Q: What does r²SCAN give for tetragonal ScGeSbO₆ (P4₂nm, tetragonal)?
A: The 1D u_rms(Sc) at 0 K is 0.040 Å, the 1D u_rms(Ge) at 0 K is 0.033 Å, the 1D u_rms(Sb) at 0 K is 0.028 Å and the 1D u_rms(O) at 0 K is 0.052 Å.

Q: What does r²SCAN give for Sr2ZnGe2OS6 (P-421m)?
A: The 1D u_rms(Sr) at 0 K is 0.046 Å, the 1D u_rms(Zn) at 0 K is 0.047 Å, the 1D u_rms(Ge) at 0 K is 0.040 Å, the 1D u_rms(O) at 0 K is 0.063 Å and the 1D u_rms(S) at 0 K is 0.054 Å.

Task: estimate the r²SCAN result for triclinic potassium lead oxide K₄PbO₄ (P1̄, triclinic).
Answer: 1D u_rms(K) at 0 K 0.063 Å, 1D u_rms(Pb) at 0 K 0.035 Å and 1D u_rms(O) at 0 K 0.071 Å

Task: estimate the r²SCAN+rVV10 result for orthorhombic Nb₂PS₁₀ (P2₁2₁2, orthorhombic).
Answer: 1D u_rms(Nb) at 0 K 0.037 Å, 1D u_rms(P) at 0 K 0.049 Å and 1D u_rms(S) at 0 K 0.056 Å

Task: estimate the r²SCAN result for antiperovskite SnMn₃N (Pm3̄m, cubic).
Answer: 1D u_rms(Mn) at 0 K 0.044 Å, 1D u_rms(Sn) at 0 K 0.035 Å and 1D u_rms(N) at 0 K 0.055 Å

Task: estimate the r²SCAN result for rhombohedral barium calcium palladium oxide Ba₃CaPdO₆ (R3̄c, rhombohedral).
Answer: 1D u_rms(Ba) at 0 K 0.035 Å, 1D u_rms(Ca) at 0 K 0.044 Å, 1D u_rms(Pd) at 0 K 0.030 Å and 1D u_rms(O) at 0 K 0.058 Å

Q: What does r²SCAN+rVV10 give for tetragonal SnBa₂CsS₄Cl (I4/mcm, tetragonal)?
A: The 1D u_rms(Cs) at 0 K is 0.047 Å, the 1D u_rms(Ba) at 0 K is 0.041 Å, the 1D u_rms(Sn) at 0 K is 0.038 Å, the 1D u_rms(S) at 0 K is 0.060 Å and the 1D u_rms(Cl) at 0 K is 0.062 Å.

Task: estimate the r²SCAN result for ScMn6Ge6 (P6/mmm).
Answer: 1D u_rms(Sc) at 0 K 0.046 Å, 1D u_rms(Mn) at 0 K 0.038 Å and 1D u_rms(Ge) at 0 K 0.039 Å

Q: What does r²SCAN give for orthorhombic zirconium chromium silicide ZrCrSi (Pnma, orthorhombic)?
A: The 1D u_rms(Zr) at 0 K is 0.034 Å, the 1D u_rms(Cr) at 0 K is 0.043 Å and the 1D u_rms(Si) at 0 K is 0.047 Å.

Q: What does r²SCAN give for hexagonal lithium tantalum oxide LiTaO₂ (P6₃/mmc, hexagonal)?
A: The 1D u_rms(Li) at 0 K is 0.087 Å, the 1D u_rms(Ta) at 0 K is 0.023 Å and the 1D u_rms(O) at 0 K is 0.049 Å.

Task: estimate the r²SCAN result for orthorhombic strontium nickel carbide SrNiC₂ (Amm2, orthorhombic).
Answer: 1D u_rms(Sr) at 0 K 0.039 Å, 1D u_rms(Ni) at 0 K 0.040 Å and 1D u_rms(C) at 0 K 0.057 Å

Q: What does r²SCAN give for tetragonal Zr₄RhZn intermetallic (P4/mmm, tetragonal)?
A: The 1D u_rms(Zr) at 0 K is 0.037 Å, the 1D u_rms(Rh) at 0 K is 0.044 Å and the 1D u_rms(Zn) at 0 K is 0.048 Å.

Q: What does r²SCAN+U give for ZnAlCrO4 (Imma)?
A: The 1D u_rms(Zn) at 0 K is 0.039 Å, the 1D u_rms(Al) at 0 K is 0.042 Å, the 1D u_rms(Cr) at 0 K is 0.035 Å and the 1D u_rms(O) at 0 K is 0.049 Å.

Task: estimate the r²SCAN+rVV10 result for defect chalcopyrite In₂HgTe₄ (I4̄, tetragonal).
Answer: 1D u_rms(Hg) at 0 K 0.045 Å, 1D u_rms(In) at 0 K 0.044 Å and 1D u_rms(Te) at 0 K 0.043 Å

Task: estimate the r²SCAN+rVV10 result for monoclinic lanthanum gallium selenide LaGaSe₂ (Cm, monoclinic).
Answer: 1D u_rms(La) at 0 K 0.035 Å, 1D u_rms(Ga) at 0 K 0.048 Å and 1D u_rms(Se) at 0 K 0.042 Å

Task: estimate the r²SCAN+rVV10 result for hexagonal rubidium silver telluride RbAgTe (P6₃/mmc, hexagonal).
Answer: 1D u_rms(Rb) at 0 K 0.054 Å, 1D u_rms(Ag) at 0 K 0.049 Å and 1D u_rms(Te) at 0 K 0.044 Å